First-principles data

Formula; Symmetry; Case; experimental value; Method; Remark; Result
tetragonal Al₂VO₄; P4₁22; transition: Néel; -; HSE06 fit to orders; -; "mean-field Néel temperature by the fit to orders in HSE06 1099 K; Curie-Weiss temperature by the fit to orders in HSE06 -1131 K"
monoclinic CrSi₂O₅; C2/m; transition: Néel; -; HSE06 fit to orders; -; "mean-field Néel temperature by the fit to orders in HSE06 1253 K; Curie-Weiss temperature by the fit to orders in HSE06 -1454 K; magnon bandwidth by the fit to orders in HSE06 154 meV; magnon speed by the fit to orders in HSE06 62.1 km/s"
tetragonal AlV₂O₄; I4₁/amd; transition: Néel; -; HSE06 fit to orders; -; "mean-field Néel temperature by the fit to orders in HSE06 685 K; Curie-Weiss temperature by the fit to orders in HSE06 -886 K; magnon bandwidth by the fit to orders in HSE06 191 meV; magnon speed by the fit to orders in HSE06 42.4 km/s"
rhombohedral DyFeO₃; R3c; transition: Néel; -; HSE06 fit to orders; -; "mean-field Néel temperature by the fit to orders in HSE06 744 K; Curie-Weiss temperature by the fit to orders in HSE06 -792 K; magnon bandwidth by the fit to orders in HSE06 77 meV; magnon speed by the fit to orders in HSE06 26.2 km/s"
monoclinic YCu₂O₄; C2/c; transition: Néel; -; HSE06 fit to orders; from a doubtful fit; "mean-field Néel temperature by the fit to orders in HSE06 15 K; Curie-Weiss temperature by the fit to orders in HSE06 2 K; magnon bandwidth by the fit to orders in HSE06 12 meV; magnon speed by the fit to orders in HSE06 3.1 km/s"
tetragonal TiTcO₄; I4₁md; transition: Néel; -; HSE06 fit to orders; -; "mean-field Néel temperature by the fit to orders in HSE06 234 K; Curie-Weiss temperature by the fit to orders in HSE06 -409 K; magnon bandwidth by the fit to orders in HSE06 44 meV; magnon speed by the fit to orders in HSE06 10.3 km/s"
α-MnTe; P63/mmc; transition: Néel; Curie-Weiss temperature -690 K (hexagonal, polycrystal, magnetic susceptibility); HSE06 fit to orders; -; "mean-field Néel temperature by the fit to orders in HSE06 515 K; Curie-Weiss temperature by the fit to orders in HSE06 -578 K; magnon bandwidth by the fit to orders in HSE06 55 meV; magnon speed by the fit to orders in HSE06 24.7 km/s"
Cs2Na2Tc2O3(PO4)2; R32; transition: Néel; -; HSE06 fit to orders; -; "mean-field Néel temperature by the fit to orders in HSE06 1508 K; Curie-Weiss temperature by the fit to orders in HSE06 -1712 K; magnon bandwidth by the fit to orders in HSE06 251 meV; magnon speed by the fit to orders in HSE06 81.6 km/s"
BaTcO3; Pm-3m; transition: Néel; -; HSE06 fit to orders; -; "mean-field Néel temperature by the fit to orders in HSE06 1304 K; Curie-Weiss temperature by the fit to orders in HSE06 -1711 K; magnon bandwidth by the fit to orders in HSE06 222 meV; magnon speed by the fit to orders in HSE06 72.3 km/s"
AlMo2(BO3)3; P-3c1; transition: Néel; -; HSE06 fit to orders; -; "mean-field Néel temperature by the fit to orders in HSE06 37 K; Curie-Weiss temperature by the fit to orders in HSE06 -93 K; magnon bandwidth by the fit to orders in HSE06 10 meV; magnon speed by the fit to orders in HSE06 3.4 km/s"
monoclinic VPS₃; C2/m; transition: Néel; -; HSE06 fit to orders; -; "mean-field Néel temperature by the fit to orders in HSE06 848 K; Curie-Weiss temperature by the fit to orders in HSE06 -918 K; magnon bandwidth by the fit to orders in HSE06 143 meV; magnon speed by the fit to orders in HSE06 56.3 km/s"
tetragonal MgVO₂; I4₁/amd; transition: Néel; -; HSE06 fit to orders; -; "mean-field Néel temperature by the fit to orders in HSE06 736 K; Curie-Weiss temperature by the fit to orders in HSE06 -1184 K; magnon bandwidth by the fit to orders in HSE06 161 meV; magnon speed by the fit to orders in HSE06 51.5 km/s"
NiSO4; Cmcm; transition: Néel; Curie-Weiss temperature -82 K (orthorhombic); HSE06 fit to orders; -; "mean-field Néel temperature by the fit to orders in HSE06 32 K; Curie-Weiss temperature by the fit to orders in HSE06 -33 K; magnon bandwidth by the fit to orders in HSE06 13 meV; magnon speed by the fit to orders in HSE06 5.0 km/s"
orthorhombic CsFeO₂; P2₁2₁2₁; transition: Néel; -; HSE06 fit to orders; -; "mean-field Néel temperature by the fit to orders in HSE06 1359 K; Curie-Weiss temperature by the fit to orders in HSE06 -1441 K; magnon bandwidth by the fit to orders in HSE06 139 meV; magnon speed by the fit to orders in HSE06 46.6 km/s"
CrVO4-type TiPO₄; -; transition: Néel; -; HSE06 fit to orders; -; "mean-field Néel temperature by the fit to orders in HSE06 115 K; Curie-Weiss temperature by the fit to orders in HSE06 -116 K; magnon bandwidth by the fit to orders in HSE06 60 meV; magnon speed by the fit to orders in HSE06 28.8 km/s"